Computed values

| Compound | Space group | System | Theory | Remark | Result |
|---|---|---|---|---|---|
| Pt(111) (clean surface) | - | ordered monolayer of the thiol C12H23F3S (R-SH → RS* + ½ H2, R = 12,12,12-trifluorododecyl) | rev-vdW-DF2 | not checked against measurements; a small difference, which magnifies errors | grafting energy per additional molecule between grafting densities of 3.75 and 4.28 nm⁻² (negative = favourable) -1.8 eV; grafting energy per additional molecule between grafting densities of 4.28 and 5.00 nm⁻² (negative = favourable) -1.3 eV |
| vacant Ga site holding 3 added H near the interface between amorphous Al2O3 and the amorphous InGaZnO4 beneath it | - | 2.2 Å into the amorphous InGaZnO4 from interface 1 | HSE | one site in one model | total spin moment in charge state +4 2 Bohr magnetons; maximum on-site spin moment from Hirshfeld partitioning, on O, charge state +4 1.01 Bohr magnetons |
| hexagonal 4H-SiC(0001) with one OH per top-layer Si | - | ordered monolayer of the aminosilane C8H21NSi (O-H* + R-SiMe2(NMe2) → O-SiMe2R* + HNMe2, R = butyl) | r2SCAN+rVV10 on rev-vdW-DF2 geometries | not checked against measurements; on the hexagonally stacked one of this polytype's two terraces; a small difference, which magnifies errors | grafting energy per additional molecule between grafting densities of 2.04 and 2.44 nm⁻² (negative = favourable) 0.4 eV |
| Si–N bond-breaking reaction between H3PO4 and SiF2-NH in the Si3N4 model ring SiF2NH(SiH2NH) under aqueous conditions | - | 3 further explicit waters, etchant at 1 mol/L, associative path | ωB97M-V/SMD//B3LYP-D4 | this method missed its lab check | electronic energy of the fourth transition state relative to the separated reactants (Si-O forms) -105.3 kJ/mol; ΔEel for separated reactants → Int4 (adduct) -180.2 kJ mol⁻¹; relative electronic energy of the Si–N bond-breaking transition state TS5 (separated reactants as zero) -159.8 kJ mol⁻¹; electronic energy of the exit-channel complex relative to the separated-reactant asymptote -168.5 kJ mol⁻¹ |
| aqueous [La(C10H12N2O8)(H2O)3]⁻ | - | roughly capped square antiprismatic, singlet, ligand bound by 2 amine N and 4 carboxyl O; ligand, in any protonation state: ethylenediaminetetraacetate | B3LYP-D4/C-PCM with no outer waters | - | oxygen–hydrogen bond length for the most positive hydrogen 0.970 Å; E_ZPE 808.6 kJ mol⁻¹; number of atoms directly bonded to the lanthanum atom 9 |
| diffusion of the pair of substitutional B and a vacancy on Si sites along the Σ5 (310)[001] symmetric tilt grain boundary in fluorite CoSi2 | - | - | GGA-PBEsol | not checked against measurements; a lower path may exist | energy barrier to migration along [001] 2.71 eV; energy barrier to migration along [1-30] 2.85 eV; lowest activation energy for migration along the boundary minus that in the bulk 1.21 eV; migration barrier in the easiest direction minus the bulk's, plus the segregation energy -1.18 eV |
| ZB indium phosphide | - | magnesium at the indium position next to a phosphorus-on-indium antisite (Mg_In–P_In), charge +1, Cs symmetry, local vibrational mode: the 2nd highest of 12 found about its light atoms | r²SCAN | further local modes may be missing | vibrational frequency in the harmonic approximation 380 cm-1; vibrational wavenumber in the harmonic approximation using a cell with 64 sites and a single k point 382 cm-1; harmonic wavenumber ν̃ of the ²⁶Mg-labelled defect (²⁶Mg replacing ²⁴Mg) 379 cm-1 |
| β-silicon nitride | - | carbon at the silicon position next to hafnium at the silicon position (C_Si–Hf_Si), charge -3, spin 1/2, about C1 symmetry, nucleus: Si with 4 N at 1.69 to 1.75 Å, 4.06 Å from the atom with the most spin | r2SCAN on HSE06 geometries | - | Voronoi spin population of the atom 0.008 electrons |
| transition state for the gas-phase protolysis reaction IrCl3 + N2H4 → Ir(NH2NH)Cl2 + HCl | - | triplet path, step 2 of 2 | ωB97X-D3(BJ) | - | Ir–Cl distance (bond broken in the reaction) 3.99 Å; MBO of the Ir–Cl bond that breaks in the reaction 0.05; H–N distance (bond broken in the reaction) 1.18 Å; MBO of the H–N bond that breaks in the reaction 0.57; Ir–N distance (bond formed in the reaction) 2.03 Å; bond order (Mayer) of the Ir–N bond formed on going from reactants to products 1.26 |
| reaction Al(CH3CH(CH2)CH3)(dmap)* → Al(dmap)* + CH3CH(CH2)CH3* on Al/Cu-terminated η2-CuAl(001) (axes b < c < a) | - | dmap: 1-dimethylamino-2-propoxide | RPBE//rev-vdW-DF2 | this method puts whole depositions too far uphill | surface reaction energy ΔE, each adsorbate in its own cell -0.21 eV |
| near-interfacial arsenic vacancy in the Al2O3/In0.5Ga0.5As(110) system | - | 0.6 Å into the In0.5Ga0.5As from interface 1, the upper (110) face of In0.5Ga0.5As against Al2O3, at a site bonded to 1 Al + 2 Ga + 1 In | HSE | one site in one model; one charge is only metastable; this method missed its lab check; includes rebonding | optical (vertical) defect level for charge +2 → +1, referenced to the valence band edge of In0.5Ga0.5As 0.23 eV; relaxation energy after the vertical transition from charge +2 to +1 0.68 eV; mass-weighted distortion ΔQ (+2/+1) 7.5 amu^½ Å |
| ordered Ga0.25Al0.75P | P-43m | carbon at the aluminum position (C_Al), an ordered alloy | HSE | a charge may not be stable; this method missed its lab check on levels | 0–0 transition energy for hole capture starting from charge state 0 1.76 eV; E_rel (h⁺ capture at q = 0) 0.95 eV; mean energy of the phonons coupled to hole capture by a centre of charge 0 24 meV; Huang–Rhys factor (lower bound) for hole capture in the 0 charge state 40.2; classical NMP hole-capture barrier (initial charge state 0) 0.17 eV; peak photon energy emitted if hole capture by the 0 charge state is radiative 0.80 eV |
| amorphous indium gallium zinc oxide with an atomic ratio of In:Ga:Zn = 1:3:6 | - | Zn atom (bonded to 4 O at 1.88 to 2.04 Å), defect-free, quenched sample 5 | LAK on r2SCAN geometries | such values missed their lab check; a learned potential made the glass | C_Q (e²qQ/h) of ⁶⁷Zn -20.9 MHz |
| homogeneous gas reaction in which RuF5 and SiH(CH3)3 swap ligands to yield RuHF4 and SiF(CH3)3 | - | - | ωB97X-D3(BJ) | - | ΔS‡ at 298 K and 1 bar, quartet path, relative to separated reactants -176.2 J/(mol K); ZPE contribution to the activation enthalpy ΔH‡ from separated reactants, quartet path 4.9 kJ mol⁻¹ |
| adsorbate-free Co (0001) facet | - | Hf atom (bonded to 4 F, and to 2 Co of the surface) of intact adsorbed HfF4, coverage 1.19 per nm² | r2SCAN ΔSCF on r2SCAN+rVV10 geometries | its lab check passed, but had no case like this; its calibration, in a metal, may not carry over; less sure for a transition metal in a compound | EB(Hf 4f7/2) (EF = 0, calibrated to one experimental line) 16.37 eV |
| bare Ru(0001) | - | band of the C-O stretch of CO bonded to Ru (one mode per cell) at the reacting site after the step Ni(CO)4 → Ni(CO)3* + CO*, 1.0 nm² cell | r2SCAN+rVV10 | not checked against measurements; the product may have lower forms | infrared intensity per cell for polarization perpendicular to the surface 100 km/mol |